First-principles data

r2SCAN+rVV10 predicts that Al2Ru3Mg3B16 [P-62m] has a net moment of 0.0 μB per atom.
DFT-r2SCAN predicts that NiBi7Ba8O24 [R-3] has a net moment of 0.0 μB per atom.
DFT-PBEsol predicts that SnPt9Ti2 [P4/mmm] has a net moment of 0.0 μB per atom.
r2SCAN+rVV10 predicts that Tl2TiOS2 [P21/c] has a net moment of 0.0 μB per atom.
DFT-r2SCAN predicts that CuAuAl2Te4 [I-42m] has a net moment of 0.0 μB per atom.
DFT-r2SCAN gives RhAc3O7 [Cmcm] (remark: the magnetic order is undecided) a net moment of 0.2 μB per atom.
DFT-r2SCAN predicts that SrTiO3 [R3c] has a net moment of 0.0 μB per atom.
DFT-r2SCAN predicts that IrOsSrSi2 [I-4m2] has a net moment of 0.0 μB per atom.
DFT-r2SCAN gives triplatinum tetroxide [Pm-3n] a net moment of 0.0 μB per atom.
r2SCAN+rVV10 gives PrK2SbS4 [C2] (remark: 4f moments left out) a net moment of 0.0 μB per atom.
r2SCAN+rVV10 predicts that Hg2PoTe [I-42d] has a net moment of 0.0 μB per atom.
rev-vdW-DF2 gives Re3H [Immm] a net moment of 0.0 μB per atom.
DFT-r2SCAN gives Ga2MgGeN4 [Pmn21] a net moment of 0.0 μB per atom.
DFT-r2SCAN predicts that ReSm6O12 [P21/c] (remark: 4f moments left out; the magnetic order is undecided) has a net moment of 0.1 μB per atom.
DFT-HSE06 gives PdNa2C4 [P21/c] a net moment of 0.0 μB per atom.
DFT-r2SCAN predicts that GaPt2Pd8 [C2/m] has a net moment of 0.0 μB per atom.
DFT-r2SCAN predicts that Ir3ScB [P4/mbm] (remark: the magnetic order is undecided) has a net moment of 0.0 μB per atom.
DFT-r2SCAN predicts that Al20Ga4Fe7 [Pm-3] has a net moment of 0.0 μB per atom.
DFT-r2SCAN predicts that LaBi2Al5S12 [I41/acd] has a net moment of 0.0 μB per atom.
r2SCAN+rVV10 predicts that TiP2Se6 [R3] has a net moment of 0.0 μB per atom.
DFT-r2SCAN gives NiFeSi2 [P21] (remark: the magnetic order is undecided) a net moment of 0.0 μB per atom.
DFT-r2SCAN gives Be2Y2SiO7 [P-421m] a net moment of 0.0 μB per atom.
DFT-r2SCAN gives Bi3CaO7 [Pnma] a net moment of 0.0 μB per atom.
r2SCAN+rVV10 gives Li3Se4 [P1] a net moment of 0.0 μB per atom.